First-principles data

compound & system & method & remark & Bader charge of the kicked Ge (before the kick) [e] & mean Bader charge of the Ge bonded to it (before the kick) [e] & mean Bader charge of the Si bonded to it (before the kick) [e] \\
\hline
bare Si0.5Ge0.5(100), with buckled dimers (p(2×2)) & recoil ejection of Ge from the surface, kick along the outward normal to the Ge atom, which has 2 Ge-Ge and 1 Ge-Si bonds to the surface and is outermost, 1.22 nm² cell at 0 K & r2SCAN & Bader's method divides the host's own bonds unreliably & 0.06 & -0.21 & 0.03 \\